Calculated properties

LAK ΔSCF on r2SCAN geometries predicts that a Zn atom (neighbours O at 1.94, 2.05 and 2.09 Å; H at 1.54 Å; nearest metal Ga at 2.70 Å; 1.54 Å from the defect) at an O vacancy with one H 2.5 Å away (charge -1; as H on metal; the missing O was bonded to 2 In and 2 Zn; the metals nearest to the vacant site are In at 1.7 Å, Zn at 1.8 Å, In at 2.1 Å, Zn at 2.3 Å and Ga at 3.4 Å) in a-InGaZnO4 (low density, 5.24 g/cc) (remark: not checked against measurements; a learned potential made the glass; it may ionize in a larger cell; metals trap two of the electrons, and in HSE06 such forms are almost never as stable as charge +1; without the cell's charged background, about 0.2 eV higher per unit of positive charge) has a Zn 2p XPS binding energy shift vs. the mean over Zn atoms in the defect-free film of -0.59 eV.
HSE06-D3(BJ)//r2SCAN+rVV10 gives the ligand transfer F* + TiCl4 → Cl* + TiFCl3, which hands Cl to a top Al atom (originally bonded to 2 O and 2 F) on fluorinated α-Al2O3(0001) with 10.2×10¹⁴ F/cm² (surface area of 1.37 nm² per cell) (remark: r2SCAN+rVV10 missed its lab check on barriers; a higher saddle may lie on the way; a lower path may exist; a more strongly bound state lies off this path; the starting site has a lower form) an overall activation energy with desorption included, taken as the largest climb from any state to a later one of 0.99 eV.
r2SCAN on r2SCAN+rVV10 geometries gives a surface O atom (bonded to H and Zn, and to B of the adsorbate; donating an H bond to O; 0.6 Å above the adsorbate-free surface's top heavy atom) beside reacted B2H6 (rearranged) on hydroxylated wurtzite ZnO(0001), with 5.6 bridging OH per nm² (coverage 0.92 per nm²) (remark: the slab has an unscreened polarization field; other products may be lower) a net Bader charge of the oxygen atom in the ground state of -1.47 e and an atoms-in-molecules (AIM) charge on O with the core vacancy present and its charge counted of -0.87 e.
rev-vdW-DF2 predicts that an ordered monolayer of the sulfonic acid C12H26O3S (R-SO3H → RSO3* + H*, R = dodecyl, H* on a surface anion) on unfunctionalized RuO2(110) (molecular coverage 5.1 nm⁻², 2 per periodic cell) (remark: not checked against measurements; r2SCAN+rVV10's magnetism here may be an artefact) has a bare-surface work function Φ0 of 5.69 eV.
r2SCAN+rVV10 gives the reaction Ga-O + NH3 → Ga-NH2 + H-O of one molecule with one Ga-O bond in amorphous Ga2O3 (at the bond with the lowest transition state found) (remark: barely checked against measurements; a learned potential made the glass; probably about 0.2 eV too low, to judge by coupled cluster on molecules; the search is unsure in glasses with a metal; the attacked bond doesn't fully break) an activation energy relative to the molecule's lowest-energy state next to the bond of 0.85 eV.
r2SCAN ΔSCF on r2SCAN+rVV10 geometries predicts that a C atom (bonded to 3 H and O) of intact adsorbed Hf(MeCp)2Me(OMe) on clean Ru(0001) (coverage = 0.63/nm2) (remark: not checked against measurements; partly dissociated, with a bond stretched by over 18%; at best metastable, as a reacted form is lower) has a core-level C 1s binding-energy shift (relative to C bonded to 3 H and O in gaseous Hf(MeCp)2Me(OMe), after adding the adsorbate-free surface's work function) of -0.66 eV, an initial-state part of the C 1s shift (relative to C bonded to 3 H and O in gaseous Hf(MeCp)2Me(OMe), after adding the adsorbate-free surface's work function) of 1.74 eV and a final-state (screening) part of the C 1s shift (relative to C bonded to 3 H and O in gaseous Hf(MeCp)2Me(OMe), after adding the adsorbate-free surface's work function) of -2.40 eV.
TASK on r2SCAN geometries gives Zn2SnO4 (P4122) with W/(W+Sn) = 6.25% (7.7×10²⁰ cm⁻³) (periodic dopants in charge state q = 0, undoped lattice parameters from r2SCAN, w/o SOC) (remark: not checked against measurements; dopant states pin the Fermi level, so the carrier count is an estimate) a supercell magnetic moment per dopant atom of 1.54 Bohr magnetons, a spin magnetic moment at the W site of 1.26 Bohr magnetons and a contribution of W's neighbours to the magnetic moment of -0.05 Bohr magnetons.
r2SCAN+rVV10 on rescaled PBEsol geometries predicts that the open step edge parallel to [11-2] between (111) terraces of Cu (Fm-3m, no. 225) (no reconstruction, monolayer-high) (remark: not checked against measurements; not resolved from the numerical error) has a prefactor A of the repulsive energy per unit length A/w² between steps a distance w apart of 101 meV Å.